Calculated properties

Compound	System	Theory	Length of lattice vector a [Å]	Lattice parameter c [Å]	Mean distance between the dopant and its 10 nearest neighbours [Å]	Volumetric strain based on volume per atom [%]
hP12-tungsten diboride	Ag_W defect, site fraction 1/16	r²SCAN	3.017	14.03	2.450	0.878